First-principles data

MgAg3Ga3 in R-3, neutral Ag-on-Mg antisite, 28-atom cell
functional: hybrid DFT (HSE06)
D(E) averaged from about 0.4 eV below to about 0.4 eV above E_F: 0.211 states/eV per atom